DFT results

A (100) film of InSnBi (about 9 Å thick, with Au for the outermost In) was studied in GAM, where its work function Φ equals 4.04 eV.

Within PBEsol+SOC, the SmRu2Si2(1 0 0) surface in I4/mmm (slab thickness = 4.2 Å) is found to have a work function Φ of 4.17 eV.

Within r²SCAN, Zr substituting for Sc in ScInGe2O7 in C2 (1 in 4) is found to have an energy of substitution of 1.60 eV.

Within vdW-DF3-opt2, NiSn in P6/mmm is found to have a mean density of states in a window of roughly ±0.2 eV centred on E_F of 0.620 states/eV per atom.

Within SevenNet-l3i5+D3(BJ) (machine-learned potential), the (110) surface of Nb2Co2GaSb in I-42d (6.1 Å film) is found to have a surface energy γ of 2.16 J/m^2.

Within HSE06, neutral V_{Ga} (site 4 of 7) in Ga7PAs6 in Cm (42-atom simulation cell, with respect to the elemental phases) (remark: doubtful: it includes the strain energy of another functional's geometry) is found to have a formation energy E_f of 4.38 eV.

The (10-11) surface of Au2Sn3 in R-3c (11.7 Å film) was studied in r²SCAN, where its mean distance to the closest neighbouring atom equals 2.729 Å, its height difference between the highest and lowest nuclei in the film equals 9.401 Å and its shortest interatomic distance equals 2.704 Å.

Ag_{Rh} (11-fold site) in ScRh6P4 in P-6 (1 of 18 replaced) was studied in r2SCAN+SOC, where its mean density of states in a window of roughly ±0.4 eV centred on E_F equals 0.415 states/eV per atom.

the La2Ir2Pt2P3(1 0 0) surface in I-4m2 (slab thickness = 6.1 Å) was studied in HISS (remark: doubtful: it includes the strain energy of another functional's geometry), where its surface energy γ equals 1.73 J/m^2.

Within GGA-PBEsol, the (001) surface of Ca4IrCu in C2/c (5.3 Å film) (remark: doubtful) is found to have a mean density of states in a window of roughly ±0.2 eV centred on E_F of 0.672 states/eV per atom.

Within GGA-PBEsol, Ga_{Cd} in CdCr2SnO6 in R3 (1 of 4 replaced) (remark: doubtful: the moment doesn't fit the electron count, so bands are partly filled on this k-mesh) is found to have a net magnetic moment of the simulation cell (spin only) of 24.48 Bohr magnetons and a largest local magnetic moment (spin contribution) of 2.872 Bohr magnetons.

MgZrZn2 in Fm-3m was studied in r2SCAN+D3(BJ), where its V/N equals 17.1 Å³/atom.

Neutral V_{Rh} in Ca6RhPt in P-31c (simulation box of 32 atoms) was studied in GGA-PBEsol, where its mean density of states in a window of roughly ±0.4 eV centred on E_F equals 0.618 states/eV per atom.

AgAlSSe in Cc was studied in rMS-RPBEl, where its formation enthalpy equals -0.63 eV per atom.

Within HSE06, a 2D sheet of Pb3CdSSe3 in Imm2 (N = 2 layers) is found to have a computed minimum direct band gap of 1.576 eV and a hole eff. mass (directional harmonic avg.) of 0.212 m0.

Within DD-r2SCANH, In_{Sr} in strontium aluminum niobate in Fm-3m (1 of 8 replaced) (remark: doubtful) is found to have a computed largest spacing between adjacent energy levels near the Fermi level of 2.062 eV.

Within r2SCAN+rVV10, TiMoSTe3 in P3m1 is found to have a cell parameter a of 3.545 Å and a cell length c of 13.61 Å.

Within TM, Pb_{Pt} in TiWCoPt in Pmmm (1 of 8 replaced) (remark: doubtful: it includes the strain energy of another functional's geometry) is found to have an energy of substitution of 2.55 eV.

A sheet of ZrSn4S2Se8 in Cm (2 layers) was studied in HSE06+D3(BJ), where its computed E_gap equals 0.93 eV.

Ti3AuAl2 in P4/mmm was studied in r²SCAN, where its V/N equals 16.2 Å³/atom.

Within r²SCAN, Fe_{Co} in Co2HfSi2 in I4/mmm (1 of 10 replaced) is found to have a cell parameter a of 3.712 Å, a cell length c of 9.504 Å, a mean dopant-site bond length (CN = 4) of 2.208 Å and a volumetric strain based on volume per atom of 0.215 %.

Within r²SCAN, CoIn5 in I4/mcm is found to have a mean density of states in a window of roughly ±0.4 eV centred on E_F of 0.476 states/eV per atom.

Within MACE-MPA-0 (machine-learned potential), Cu2HgSiS2Se2 in P1 is found to have a V/N of 21.6 Å³/atom.

Cd_{Tl} (10-fold site) in Sr5Tl3 in Fmmm (1 of 12 replaced) was studied in r²SCAN, where its cell parameter a equals 12.67 Å, its b equals 12.67 Å, its cell length c equals 15.66 Å, its mean dopant-site bond length (CN = 10) equals 3.795 Å and its volumetric strain based on volume per atom equals -0.120 %.

Within r²SCAN, the Al2BP2As(1 0 0) surface in I-4m2 (slab thickness = 3.6 Å) is found to have a surface energy γ of 0.65 J/m^2.

Within r2SCAN+rVV10, SrPdTe in I41md is found to have a computed minimum direct band gap of 0.535 eV.

Neutral V_{F} (site 4 of 4) in TlCdZrF7 in Cmcm (simulation box of 40 atoms) was studied in LDA (remark: doubtful: a label or description may not fit the structure that was computed), where its largest local magnetic moment (spin contribution) equals 0.650 Bohr magnetons.

LaIr2Ge2 in P4/nmm was studied in r²SCAN, where its V/N equals 18.7 Å³/atom.

Within SCAN+rVV10, neutral Sb_{Ga} (site 6 of 6) in ordered Ga1.5Al0.5NSb in P1 (simulation box of 32 atoms) is found to have a mean density of states in a window of roughly ±0.4 eV centred on E_F of 0.207 states/eV per atom.

LaScO3 in P21/m was studied in SevenNet-l3i5+D3(BJ) (machine-learned potential) (remark: without LO-TO splitting), where its highest optical phonon frequency at Γ equals 597 1/cm.

Within BEEF-vdW, the Nb4AlC2P(11-20) surface in P-6m2 (slab thickness = 4.8 Å) is found to have a work function Φ of 4.12 eV.

Within HISS, Ta2W4CN5 in P3m1 is found to have a mean density of states in a window of roughly ±0.4 eV centred on E_F of 0.275 states/eV per atom.